Simulation summary

Formula, Space group, System, Theory, Result
Zn3S2Se, P3m1, "(11-20) surface, 3.9 Å film", HSE06@PBE, ionization potential 6.79 eV
ilmenite-type ZnGeO3, R-3, "Re substituting for Zn, 1 in 8", MACE-MPA-0 (machine-learned potential), substitutional energy 3.62 eV